[RPBE on r2SCAN geometries] nickel monoaluminide (NiAl) (Pm-3m), vacancy-mediated vanadium diffusion, Ni sublattice, paired with V_Ni, rich limits at the elemental references or the onset of spontaneous vacancy formation, other compounds not considered (remark: the same calculation in r2SCAN missed its lab check; an upper bound; diffusion in real samples may be far faster): Ni-rich activation energy for diffusion via equilibrium vacancies = 3.42 eV, Al-rich activation energy for diffusion via equilibrium vacancies = 2.38 eV
[HSE06 on r2SCAN geometries] amorphous In-Ga-Zn-O (In:Ga:Zn = 2:3:1), O atom (bonded to 1 In and 2 Ga; 2.77 Å from the defect) at an O vacancy (charge 0; the missing O was bonded to 2 In and 2 Ga; nearest metals Ga at 1.6 Å, In at 2.0 Å, In at 2.2 Å, Ga at 2.2 Å and Zn at 3.5 Å) (remark: such values missed their lab check; a learned potential made the glass): ¹⁷O QCC (C_Q) = 3.87 MHz
[CCSD(T) with measured sublimation enthalpies] deposition of solid Ni from NiCl2 vapor and 1/4 equiv of gaseous Si2H6 with 1/2 SiCl4 and 3/4 H2 as gaseous byproducts: ΔH(298 K) of reaction = -2.80 eV
[binary-encounter-Bethe (BEB) theory on G0W0 levels//ωB97X-D3(BJ)] gaseous CFClBr2, name: dibromochlorofluoromethane (remark: not checked against measurements): k_iz (Maxwellian, T_e = 2 eV) = 2.9e-16 m³/s, k_iz (Maxwellian, T_e = 3 eV) = 2.7e-15 m³/s, k_iz (Maxwellian, T_e = 5 eV) = 1.9e-14 m³/s, k_iz (Maxwellian, T_e = 10 eV) = 9.8e-14 m³/s
[r2SCAN] Ga_As centre near the interface of HfO2-capped GaAs(110), 7.3 Å into the GaAs from interface 1, the upper (110) face of GaAs against HfO2, at a site bonded to 4 Ga, Fermi level at the VBM of GaAs, against α-Ga and grey As (remark: one site in one model; not checked against measurements): formation energy of the defect with charge q = +2 = 3.24 eV, formation energy of the defect with charge q = +1 = 2.58 eV, formation energy of the defect with charge q = 0 = 2.45 eV, formation energy of the defect with charge q = -1 = 2.63 eV, formation energy of the defect with charge q = -2 = 3.10 eV
[binary-encounter-Bethe (BEB) theory on G0W0 levels//ωB97X-D3(BJ)] gaseous Si(OtBu), name: (tert-butoxo)silicon (remark: not checked against measurements): electron-impact total ionization cross section (TICS) at 50 eV = 16.2 Å², electron-impact total ionization cross section (TICS) at 70 eV = 16.9 Å², electron-impact total ionization cross section (TICS) at 100 eV = 16.3 Å², electron-impact total ionization cross section (TICS) at 200 eV = 12.7 Å², electron-impact total ionization cross section (TICS) at 500 eV = 7.40 Å², electron-impact total ionization cross section (TICS) at 1000 eV = 4.47 Å²
[optB88-vdW//rev-vdW-DF2] Al(CH3)3 adsorbed on Al-terminated RuAl(100) precovered with 2.5 Me-amd per nm², 1.61 nm² cell, Me-amd: N,N'-dimethylacetamidinate (remark: the same calculation in rev-vdW-DF2 missed its lab check on clean surfaces): adsorbate binding energy (negative = attractive) = -1.08 eV
[r2SCAN] amorphous In-Ga-O with In:Ga = 1:5, Ga atom (bonded to 4 O; 4.00 Å from the defect) at an O vacancy (charge +2; the missing O was bonded to 3 Ga; nearest metals Ga at 1.4 Å, Ga at 2.2 Å, Ga at 2.4 Å, Ga at 3.4 Å and Ga at 3.5 Å) (remark: not checked against measurements; a learned potential made the glass; the structure isn't a minimum in HSE06; includes a lasting rearrangement of the glass; without the cell's charged background, about 0.2 eV higher per unit of positive charge; with the core hole its sign may differ): initial-state chemical shift of the Ga 1s binding energy from its mean in the defect-free film = 0.22 eV, Ga 1s binding energy shift in the initial-state approximation, relative to the same atom without the defect = 0.02 eV
[HISS] a Ge dangling bond (backed by two Si and one Ge) near the interface of SiO2 on relaxed Si0.5Ge0.5(001), 0.9 Å into the Si0.5Ge0.5 from interface 1, total charge 0, reaction: Ge• + H2S → Ge-SH + H (remark: one path at one site in one model; the released atom ends up bonded, not free; not checked against measurements): E_IS − E(DB⁰) − E(H2S, gas) = 0.46 eV, relative energy of the final state (zero: separated neutral dangling bond and H2S gas molecule) = 0.85 eV
[rev-vdW-DF2] the reaction CO* → C* + O* on Ru(0001) precovered with 11.8 F per nm², 1.02 nm² cell (remark: not checked against measurements): surface reaction energy ΔE, each adsorbate in its own cell = 1.78 eV
[r2SCAN] amorphous In-Zn-O with In:Zn = 1:1, Zn atom (bonded to 4 O; 3.30 Å from the defect) at interstitial H (charge -1; as H on metal; nearest metals Zn at 1.6 Å, In at 1.9 Å, Zn at 2.2 Å, In at 3.2 Å and In at 3.2 Å) (remark: such values missed their lab check; a learned potential made the glass; usually not the lowest form at this charge): nuclear quadrupole coupling constant C_Q of ⁶⁷Zn = 7.7 MHz, asymmetry parameter η of the electric field gradient tensor = 0.85
[r2SCAN] amorphous In-Ga-Zn oxide (In:Ga:Zn = 5:1:3), O atom (bonded to 2 In and 2 Zn; 3.34 Å from the defect) at an O vacancy holding one H (charge -1; as H on metal; the missing O was bonded to 2 In and 2 Zn; nearest metals In at 1.7 Å, In at 2.0 Å, Zn at 2.3 Å, Zn at 2.9 Å and Ga at 3.6 Å) (remark: not checked against measurements; a learned potential made the glass; it may ionize in a larger cell; metals trap two of the electrons, and in HSE06 such forms are almost never as stable as charge +1; without the cell's charged background, about 0.2 eV higher per unit of positive charge; with the core hole its sign may differ): initial-state chemical shift of the O 1s binding energy from its mean in the defect-free film = 0.29 eV, O 1s binding energy shift in the initial-state approximation, relative to the same atom without the defect = -0.13 eV
[RPBE on r2SCAN+rVV10 geometries] Pca21 HfO2(001) capacitor with NiO2-terminated LaNiO3(001) electrodes under short-circuit boundary conditions, 8 cation planes, electrodes of cubic perovskite LaNiO3 strained to the film lattice, abrupt interfaces and one polar domain, P referenced to centrosymmetric cubic fluorite (remark: the same calculation in r2SCAN+rVV10 missed its lab check; the electrode is strained by up to 6.6%; an electrode reconstructed; sensitive to spin; a band edge is near the Fermi level in r2SCAN+rVV10, so carriers may spill into the film; includes any change in the interface's bonding): n-type SBH difference between polarization states (away from minus toward the electrode) = 0.05 eV
[ωB97M-V//r2SCAN+rVV10] fluorinated bixbyite Y2O3(111), with 9.3 F per nm², etch step HCl(g) → Cl (on 1 Y) + H (on 1 O) (HCl splitting its H-Cl bond, starting over Y and O), 1.94 nm² cell (remark: not checked against measurements; the surface has many forms, and lower ones may exist): E(product) − E(separated reactants) = -1.70 eV
[LDA on rescaled PBEsol geometries] W (Im-3m), step along [01-1] (that of faces tilted towards (111)) on the (211) surface, unreconstructed, one layer high, from the vicinal (322) surface with terraces 9.1 Å wide (remark: such dipoles came out smaller than the few measured ones): step dipole per period along the edge (positive values lower the work function) = 0.167 D
[TASK on r2SCAN+rVV10 geometries] shorted thin-film capacitor of wurtzite-structured Al0.75Y0.25N(0001) with Ta-terminated TaC(111) as top and bottom electrodes, 8-cation-layer film, minority cations ordered in zigzag chains, NaCl-type TaC electrodes strained to the film's lattice, monodomain, sharp interfaces (remark: the same calculation in HSE06 missed its lab check; the electrode is strained by up to 6.2%): electron injection barrier at the electrode from which the polarization points away = 1.53 eV, n-type SBH (polarization into the interface) = 1.83 eV, depth of the valence-band maximum below the electrode Fermi level (P away from the interface) = 2.78 eV, depth of the valence-band maximum below the electrode Fermi level (P toward the interface) = 2.48 eV